Calculated properties

Compound; Space group; Case; Theory; Remark; Result
cubic Ga₃AlP₄; P-43m; Ir_Ga defect, ordered alloy; DFT (r2SCAN); this charge state isn't settled; "nearest-neighbour distance dNN of Ir (neighbour: P), charge 0 2.29 Å; off-center distance of the Ir dopant, charge state 0 0.21 Å; nearest-neighbour distance dNN of Ir (neighbour: P), charge -1 2.32 Å; off-center distance of the Ir dopant, charge state -1 0.01 Å; nearest-neighbour distance dNN of Ir (neighbour: P), charge -2 2.30 Å; off-center distance of the Ir dopant, charge state -2 0.17 Å"
monoclinic HfO₂; -; Si_Hf-W_Hf complex, charge 0, spin 1, about C1 symmetry, nucleus: W with 7 O at 2.03 to 2.36 Å, part of the defect and with the most spin; DD-PBE0 on HSE06 geometries; -; site spin magnetisation (Voronoi-cell integration) 1.518 electrons